Calculated properties

r²SCAN predicts that NaSc3(H2PO3)6(HPO3)2 (P-1) has an O 2p PDOS per atom integrated over occupied states of 5.0 and an occupied O 2p band center relative to the valence band maximum of -2.57 eV. r²SCAN predicts that MgCuGa2 (R3m) has a plasma energy of 6.94 eV, an rms Fermi velocity ⟨v_F²⟩^(1/2) of 12.2 ×10⁵ m/s, a ρ0 × λ of 12.8 ×10⁻¹⁶ Ω m², an ωp,min of 6.41 eV, a maximum Drude plasma frequency of 7.20 eV and a best-axis ρλ of 12.1 ×10⁻¹⁶ Ω m².